Simulation summary

| compound | case | theory | remark | segregation energy from a substitutional site in bulk Nb (negative if bound) [eV] |
|---|---|---|---|---|
| Co segregated at the Σ5 (310)[001] symmetric tilt grain boundary in bcc Nb | replacing the least crowded niobium atom, one solute atom for every 0.86 nm² | r²SCAN | this method missed its lab check; the two sides sheared, so it depends on the coverage | -0.24 |